CH3C(N)NC(CH2)O adsorbed on Cu(111); rev-vdW-DF2; shortest bond from adsorbate C to surface Cu 2.10 Å; shortest bond from adsorbate O to surface Cu 2.01 Å; shortest bond from adsorbate N to surface Cu 1.91 Å; longest C-C bond length within the adsorbate 1.50 Å; C-O bond length within the adsorbate 1.30 Å; longest C-N bond length within the adsorbate 1.37 Å